Calculations on germanium oxide (space group Pna2_1, no. 33) (+1% uniaxial strain parallel to [100]) with SevenNet-0 (machine-learned potential) yield a strain energy of 0.222 meV atom⁻¹ and a uniaxial stress (tension positive) of 0.443 GPa.
With MACE-MPA-0 (machine-learned potential), we obtain for K2BaSnI6 (space group R3) (+1.6% uniaxial strain along [11-20], other dimensions held) a strain energy of 0.819 meV atom⁻¹ and a uniaxial stress (tension positive) of 0.326 GPa.
Calculations on In3AuAs2Te2 (space group P-4m2, no. 115) (+2.25% [110]/[001] shear strain) with DFT-PBEsol yield a strain energy of 1.280 meV atom⁻¹ and a shearing stress of 0.593 GPa.
Calculations on SnSi2Ge3 (space group Cm, no. 8) (+2% biaxial strain parallel to (001)) with DFT-PBEsol yield a strain energy of 7.928 meV atom⁻¹ and an average in-plane stress (σ_xx + σ_yy)/2 (tensile > 0) of 2.611 GPa.
With SOGGA11, we obtain for ordered Si0.5Sn0.5 (space group P-6m2, no. 187) (-0.8% biaxial strain parallel to (0001)) a strain energy of 1.711 meV atom⁻¹ and an average in-plane stress (σ_xx + σ_yy)/2 (tensile > 0) of -1.141 GPa.
Calculations on the barium titanium oxide Ba3Ti2O7 (space group Fmm2, no. 42) (-1.5% uniaxial strain parallel to [010]) with DFT-PBEsol yield a strain energy of 1.624 meV atom⁻¹ and a uniaxial stress (tension positive) of -2.483 GPa.
With BLYP+D3, we obtain for rock-salt calcia (-1% biaxial strain parallel to (110)) a strain energy of 2.186 meV atom⁻¹ and an average in-plane stress (σ_xx + σ_yy)/2 (tensile > 0) of -2.536 GPa.
Calculations on Ga2InBSb3P (space group Cm, no. 8) (+1% biaxial strain parallel to (010)) with DFT-r2SCAN yield a strain energy of 1.820 meV atom⁻¹ and an average in-plane stress (σ_xx + σ_yy)/2 (tensile > 0) of 1.085 GPa.
With PET-OMat-S (machine-learned potential), we obtain for MgZnTe2 (space group P-4m2) (+1.5% biaxial strain in the (100) plane, other dimensions held) a strain energy of 3.986 meV atom⁻¹ and an average in-plane stress (σ_xx + σ_yy)/2 (tensile > 0) of 1.261 GPa.
With DFT-PBEsol, we obtain for Al3InP2Sb2 (space group R3m, no. 160) (under biaxial strain of +1.5% in the (0001) plane, other dimensions fixed) a strain energy of 5.229 meV atom⁻¹ and an average in-plane stress (σ_xx + σ_yy)/2 (tensile > 0) of 2.104 GPa.
Calculations on the barium nickel oxide BaNiO2 (space group Cmcm, no. 63) (+1.2% [001]/[010] shear strain) with DFT-PBEsol yield a strain energy of 0.148 meV atom⁻¹ and a shearing stress of 0.259 GPa.
With PET-MAD-S 1.6 (machine-learned potential), we obtain for ordered Mg0.5Zn0.5O (space group I4_1/amd, no. 141) (-0.8% uniaxial strain parallel to [001]) a strain energy of 0.329 meV atom⁻¹ and a uniaxial stress (tension positive) of -1.436 GPa.
Calculations on magnesium selenide (space group P4_2/mnm, no. 136) (+2.25% [001]/[110] shear strain) with DFT-PBEsol yield a strain energy of 0.539 meV atom⁻¹ and a shearing stress of 0.283 GPa.
Calculations on In5NP4 (space group R3m, no. 160) (-1.5% uniaxial strain parallel to [0001]) with GFN1-xTB (tight binding) yield a strain energy of 1.453 meV atom⁻¹ and a uniaxial stress (tension positive) of -1.250 GPa.
With DFT-PBEsol, we obtain for Al4InAsSb4 (space group R3m, no. 160) (+1.5% uniaxial strain parallel to [11-20]) a strain energy of 1.329 meV atom⁻¹ and a uniaxial stress (tension positive) of 1.005 GPa.
Calculations on InAl3N4 (space group P3m1) (+2% uniaxial strain along [0001]) with DFT-PBEsol yield a strain energy of 4.333 meV atom⁻¹ and a uniaxial stress (tension positive) of 6.150 GPa.
Calculations on HgCdSeTe (space group Pm, no. 6) (+1.6% uniaxial strain parallel to [001]) with Stillinger-Weber (force field) yield a strain energy of 1.315 meV atom⁻¹ and a uniaxial stress (tension positive) of 0.862 GPa.
With GFN1-xTB (tight binding), we obtain for tellurobismuthite (dibismuth tritelluride) (-3% uniaxial strain parallel to [11-20]) a strain energy of 2.423 meV atom⁻¹ and a uniaxial stress (tension positive) of -0.840 GPa.
Calculations on TeSe2 (space group R-3m) (+1% uniaxial strain along [1-100]) with optPBE-vdW yield a strain energy of 0.509 meV atom⁻¹ and a uniaxial stress (tension positive) of 0.581 GPa.
Calculations on Ge3SeTe2 (space group P3m1, no. 156) (+2.4% biaxial strain parallel to (0001)) with DFT-r2SCAN yield a strain energy of 8.617 meV atom⁻¹ and an average in-plane stress (σ_xx + σ_yy)/2 (tensile > 0) of 2.140 GPa.
Calculations on Al2GaP2Sb (space group I-4m2, no. 119) (+1% biaxial strain parallel to (001)) with DFT-PBEsol yield a strain energy of 1.494 meV atom⁻¹ and an average in-plane stress (σ_xx + σ_yy)/2 (tensile > 0) of 1.064 GPa.
Calculations on GaAl4N5 (space group Imm2) (+1% uniaxial strain along [100], other dimensions held) with SG4 yield a strain energy of 1.221 meV atom⁻¹ and a uniaxial stress (tension positive) of 3.862 GPa.
Calculations on the cadmium zinc sulfide CdZn2S3 (space group P3m1, no. 156) (+0.8% biaxial strain parallel to (11-20)) with Stillinger-Weber (force field) yield a strain energy of 1.174 meV atom⁻¹ and an average in-plane stress (σ_xx + σ_yy)/2 (tensile > 0) of 1.072 GPa.
Calculations on the yttrium scandium aluminum nitride YScAlN3 (space group P3m1, no. 156) (-1.6% uniaxial strain parallel to [1-100]) with N12 yield a strain energy of 2.714 meV atom⁻¹ and a uniaxial stress (tension positive) of -4.879 GPa.